First-principles data

We ran LDA on TiCoCu2 (P4mm) (+1.5% biaxial strain in the (001) plane) and found that its density of states at the Fermi level is 0.466 states/eV per atom and its mean Fermi velocity is 3.466 10⁵ m/s.